C2H7N3O3 (Pna21) by r²SCAN+rVV10 → closest H–N contact distance 1.01 Å, closest C–H contact distance 1.08 Å, closest C–O contact distance 1.26 Å, closest O–N contact distance 1.28 Å
Pb₂LaUS₆ (R3) by r²SCAN+rVV10 → closest U–S contact distance 2.62 Å, closest La–S contact distance 2.83 Å, closest Pb–S contact distance 2.92 Å